Simulation summary

Calculations on interstitial C at the Σ17 (1 -5 5)/(-7 -1 1) asymmetric grain boundary (61.9°) in fluorite CoSi$_{2}$ (MLFF-screened site, rank 35 out of 107 counting from the most stable, areal solute concentration 0.99 atoms/nm²) with PBEsol (remark: not checked against measurements; it moved off that site as it relaxed; may depend on the cell's size) yield a segregation energy (segregated site minus most favorable site in bulk CoSi$_{2}$) of 0.09 eV.